1. clean (100) surface of TiN, reaction Mo(MeCp)(CO)2(NO) → O* + C8H7MoNO2* (Mo(MeCp)(CO)2(NO) = dicarbonyl(methylcyclopentadienyl)(nitrosyl)molybdenum) at a full inhibitor layer of aniline (bound by aniline → C6H6N* + ½ H2; 4.5 per nm²), 1.78 nm² cell: rev-vdW-DF2//r2SCAN+rVV10 (remark: not checked against measurements; from a constrained structure, not a true saddle) transition-state level, with the zero of energy at the separated reactants 3.57 eV, ΔE_TS, inhibited minus uninhibited surface, each at its best site 5.32 eV
2. OH-terminated amorphous HfO2 (6.7 OH nm⁻²), reaction [C4H9S]* + ZrCl4 → Cl* + [C4H9S]ZrCl3 at a full inhibitor layer of butanethiol (bound by BuSH + OH* → C4H9S* + H2O; 3.3 per nm²), less one molecule per cell,, 1.19 nm² cell: optB88-vdW//r2SCAN+rVV10 (remark: not checked against measurements; from a constrained structure, not a true saddle; one patch of a glass that a learned potential made) transition-state level, with the zero of energy at the separated reactants -1.12 eV, activation barrier from the adsorbed state 0.60 eV